Computed values

a-In-Ga-O (cation ratio In:Ga = 1:1), O atom (bonded to 2 In and 2 Ga at 1.89 to 2.51 Å), quenched sample no. 2, free of defects
functional: DFT (r2SCAN)
remark: such values missed their lab check; a learned potential made the glass
C_Q(¹⁷O): -3.11 MHz
EFG tensor asymmetry: 0.83

a-InGaZnO₄ (cooling rate 270 K/ps), O atom (bonded to 2 In and 1 Ga; 3.82 Å from the defect) at an O vacancy holding one H (charge +1; as H on metal; the missing O was bonded to 2 In and 2 Zn; nearest metals Zn at 2.0 Å, Zn at 2.0 Å, In at 2.1 Å, Zn at 3.2 Å and Ga at 3.3 Å)
functional: HSE06 on r²SCAN geometries
remark: such values missed their lab check; a learned potential made the glass; includes a lasting rearrangement of the glass
C_Q(¹⁷O): 5.39 MHz

amorphous InGaZnO_x (In/Ga/Zn molar ratio 10/1/1), O atom (bonded to 4 In at 2.07 to 2.33 Å), quenched sample no. 1, free of defects
functional: DFT (r2SCAN)
remark: such values missed their lab check; a learned potential made the glass
C_Q(¹⁷O): -2.49 MHz
EFG tensor asymmetry: 0.31

amorphous InGaZnO_x (In/Ga/Zn molar ratio 5/1/6), O atom (bonded to 3 In and 1 Zn; 3.70 Å from the defect) at interstitial H (charge -1; as a hydroxyl; nearest metals In at 2.5 Å, In at 2.6 Å, Zn at 2.6 Å, Zn at 2.7 Å and In at 2.9 Å)
functional: LAK on r²SCAN geometries
remark: such values missed their lab check; a learned potential made the glass; it may ionize in a larger cell; metals trap two of the electrons, and in HSE06 such forms are almost never as stable as charge +1; includes a lasting rearrangement of the glass
C_Q(¹⁷O): 2.19 MHz

amorphous In-Ga-Zn oxide (In:Ga:Zn = 4:2:3), O atom (bonded to 1 In, 1 Ga and 1 Zn; to 1 In, 2 Ga and 1 Zn without the defect; 2.94 Å from the defect) at an O vacancy (charge +2; the missing O was bonded to 1 In, 1 Ga and 2 Zn; nearest metals Zn at 2.1 Å, In at 2.5 Å, Ga at 2.6 Å, Zn at 2.7 Å and Zn at 3.5 Å)
functional: LAK on r²SCAN geometries
remark: such values missed their lab check; a learned potential made the glass; includes a lasting rearrangement of the glass
C_Q(¹⁷O): 4.59 MHz

a-In-Zn-O (cation ratio In:Zn = 5:1), O atom (bonded to 4 In; 2.79 Å from the defect) at interstitial H (charge +1; as a hydroxyl; nearest metals In at 2.6 Å, In at 2.7 Å, In at 2.7 Å, In at 2.8 Å and In at 3.0 Å)
functional: LAK on r²SCAN geometries
remark: such values missed their lab check; a learned potential made the glass
C_Q(¹⁷O): -1.14 MHz

amorphous InGaZnO_x (In/Ga/Zn molar ratio 1/1/4), O atom (bonded to 4 Zn; 3.18 Å from the defect) at an O vacancy holding one H (charge +1; as H on metal; the missing O was bonded to 1 Ga and 2 Zn; nearest metals Ga at 1.7 Å, Zn at 1.9 Å, Zn at 2.9 Å, Ga at 3.4 Å and Zn at 3.4 Å)
functional: HSE06 on r²SCAN geometries
remark: such values missed their lab check; a learned potential made the glass
C_Q(¹⁷O): -2.16 MHz

amorphous In-Ga-Zn oxide (In:Ga:Zn = 2:1:1), O atom (bonded to 2 In and 2 Zn; 3.00 Å from the defect) at interstitial H (charge -1; as a hydroxyl; nearest metals Zn at 2.1 Å, Zn at 2.3 Å, Ga at 2.3 Å, In at 2.7 Å and In at 3.0 Å)
functional: LAK on r²SCAN geometries
remark: such values missed their lab check; a learned potential made the glass; it may ionize in a larger cell; metals trap two of the electrons, and in HSE06 such forms are almost never as stable as charge +1
C_Q(¹⁷O): -2.47 MHz

amorphous InGaZnO_x (In/Ga/Zn molar ratio 1/3/2), O atom (bonded to 2 Ga and 1 Zn; 2.35 Å from the defect) at interstitial H (charge +1; as a hydroxyl; nearest metals Ga at 2.4 Å, Zn at 2.5 Å, Zn at 2.8 Å, Zn at 2.9 Å and Zn at 2.9 Å)
functional: DFT (r2SCAN)
remark: such values missed their lab check; a learned potential made the glass
C_Q(¹⁷O): 4.31 MHz
EFG tensor asymmetry: 0.81

amorphous In-Ga-Zn oxide (In:Ga:Zn = 1:1:2), O atom (bonded to 2 In and 1 Zn at 1.90 to 2.21 Å), defect-free, quenched sample 1
functional: LAK on r²SCAN geometries
remark: such values missed their lab check; a learned potential made the glass
C_Q(¹⁷O): 3.88 MHz

amorphous In-Ga-Zn oxide (In:Ga:Zn = 4:1:1), O atom (bonded to 3 In; to 4 In without the defect; 2.37 Å from the defect) at an O vacancy holding two H (charge +2; as one H on metal and a hydroxyl; the missing O was bonded to 4 In; nearest metals In at 2.1 Å, In at 2.2 Å, In at 2.3 Å, In at 2.7 Å and In at 3.6 Å)
functional: LAK on r²SCAN geometries
remark: such values missed their lab check; a learned potential made the glass; includes a lasting rearrangement of the glass
C_Q(¹⁷O): 2.56 MHz

a-In-Zn-O (cation ratio In:Zn = 1:1), O atom (bonded to 1 In and 3 Zn; 3.10 Å from the defect) at an O vacancy holding one H (charge +1; as H on metal; the missing O was bonded to 1 In and 3 Zn; nearest metals Zn at 1.9 Å, Zn at 2.0 Å, Zn at 2.2 Å, In at 2.4 Å and Zn at 3.0 Å)
functional: DFT (r2SCAN)
remark: such values missed their lab check; a learned potential made the glass
C_Q(¹⁷O): 2.38 MHz
EFG tensor asymmetry: 0.02

amorphous In-Ga-Zn oxide (In:Ga:Zn = 5:1:3), O atom (bonded to 4 In; 3.32 Å from the defect) at interstitial H (charge -1; as a hydroxyl; nearest metals Zn at 2.4 Å, In at 2.5 Å, In at 2.6 Å, In at 2.9 Å and In at 3.1 Å)
functional: LAK on r²SCAN geometries
remark: such values missed their lab check; a learned potential made the glass; it may ionize in a larger cell; metals trap two of the electrons, and in HSE06 such forms are almost never as stable as charge +1; includes a lasting rearrangement of the glass
C_Q(¹⁷O): -2.47 MHz